Compound & Space group & Functional & Polycrystalline transverse sound velocity [km/s] & Elastic Debye temperature θ$_D$ [K] \\
\hline
Fe$_3$Si$_4$ & I4/mmm, tetragonal & DFT-PBEsol & 3.583 & 542.0 \\
B$_2$GaO$_3$S$_3$Sr & P1, triclinic & DFT-PBEsol & 2.928 & 394.6 \\